First-principles data

## reaction Mo((CH3)3CN)2(N(CH3)2)2* → Mo((CH3)3CN)(N(CH3)2)2* + (CH3)3CN* on Mo(110) precovered with 9.1 O per nm², A = 1.75 nm²
r2SCAN+rVV10//rev-vdW-DF2 results
remark: the same calculation in rev-vdW-DF2 missed its lab check on clean surfaces' barriers; the layer rearranges into a higher form than its reference, and a lower one may exist
E_a from the adsorbed reactant: 0.36 eV

## CCHCH(O)CC(a) → CCCHO(a) + CHC(a) on the ruthenium (10-15) surface
r2SCAN+rVV10//rev-vdW-DF2 results
remark: the same calculation in rev-vdW-DF2 missed its lab check
E_a from the adsorbed reactant: 1.07 eV